formula, system, theory, remark, "activation enthalpy at 298 K (from separated reactants, singlet path) [kJ/mol]"
gas-phase reaction MoH2Cp2 + cyclo[NHSiH2NHSiH2] → MoH(cyclo[NSiH2NHSiH2])Cp2 + H2, second reactant: a molecular model of a silazane ring of two Si; surface modeled: silicon nitride, PBE0-D3(BJ)//ωB97X-D3(BJ), not checked against measurements; a structure keeps a stray imaginary mode, 220.3
the gas-phase silylation RuOF4 + SiHCl3 → RuO(SiCl3)F3 + HF, -, PBE0-D3(BJ)//ωB97X-D3(BJ), not checked against measurements, 126.2